Q: What does HSE06 with spin-orbit coupling give for ordered In0.3Al0.7Sb (space group C222)?
A: The offset of the lowest direct bandgap above the fundamental bandgap (HSE06 hybrid functional with spin–orbit interaction) is 0.07 eV and the HSE06 energy gap without minus with spin-orbit interaction is 0.23 eV.

Q: What does HSE06 with spin-orbit coupling give for Be4Si3BC3N (space group P3m1)?
A: The offset of the lowest direct bandgap above the fundamental bandgap (HSE06 hybrid functional with spin–orbit interaction) is 2.74 eV and the HSE06 energy gap without minus with spin-orbit interaction is 0.01 eV.

Q: What does HSE06 with spin-orbit coupling give for Ac4Bi2MgO4 (space group I4/mmm)?
A: The offset of the lowest direct bandgap above the fundamental bandgap (HSE06 hybrid functional with spin–orbit interaction) is 0.00 eV and the HSE06 energy gap without minus with spin-orbit interaction is 0.64 eV.

Q: What does HSE06 with spin-orbit coupling give for chalcopyrite zinc silicon arsenide?
A: The offset of the lowest direct bandgap above the fundamental bandgap (HSE06 hybrid functional with spin–orbit interaction) is 0.00 eV and the HSE06 energy gap without minus with spin-orbit interaction is 0.07 eV.